Formula	System	Functional	Remark	Mixing enthalpy ΔH_mix with respect to ScSbSeTe2 and ScSbSTe2 in the same 2D structure [meV per atom]
SSb3Sc3Se2Te6	two-dimensional (2D) nanosheet	SevenNet-0 (machine-learned potential)	doubtful: the cell and its end members may not have kept one structure	0.282